CuInSi₂O₆ (space group R3), Ag replacing Cu, substitution level 1/4
functional: PBEsol
ΔE_sub: 0.72 eV

SnGe (space group R3m), Sb replacing Sn (site 1 of 4), substitution level 1/16
functional: r2SCAN+SOC
remark: doubtful: it includes the strain energy of another functional's geometry
ΔE_sub: 0.62 eV

Cs₂PoI₆ (space group Fm3̄m), Hf replacing Po, substitution level 1/4
functional: PBEsol
ΔE_sub: -3.46 eV

MnTi₃C₂As₂ (space group P3m1), N replacing C (next to 3 Mn and 3 Ti), substitution level 1/8
functional: r2SCAN+rVV10
remark: doubtful: it includes the strain energy of another functional's geometry
ΔE_sub: -1.48 eV

SrAl₄O₇ (space group C2/c), Rb replacing Sr, substitution level 1/4
functional: HSE06
ΔE_sub: 5.72 eV

chalcopyrite CuGaSe2 (space group I-42d), Na substituting for Ga, 1 in 10
functional: PBEsol
remark: doubtful
ΔE_sub: 0.70 eV

GeSi₂ (space group Pmna), B replacing Si (next to 4 Si), substitution level 1/16
functional: AM05
remark: doubtful: it includes the strain energy of another functional's geometry
ΔE_sub: 0.75 eV

NiTa2O6 (space group P42/mnm), Mn substituting for Ta, 1 in 8
functional: r2SCAN
ΔE_sub: 5.68 eV

Ag₂Cu₃In (space group P3m1), Zn replacing Ag (site 3 of 4), substitution level 1/16
functional: r2SCAN
remark: doubtful: it relaxed to a cell whose proportions differ from the given one's by over 8%
ΔE_sub: -0.49 eV

Sb₂AsS₂ (space group C2/m), Sn replacing As, substitution level 1/6
functional: SOGGA
remark: doubtful: it includes the strain energy of another functional's geometry
ΔE_sub: 0.56 eV

In3Ga5N8 (space group Cm), Ge substituting for In (site 2 of 3), 1 in 6
functional: HSE06
ΔE_sub: 0.64 eV

Ca₂AgCu₃Sn₄ (space group C222), Zr replacing Ca, substitution level 1/6
functional: PBEsol
remark: doubtful
ΔE_sub: 1.37 eV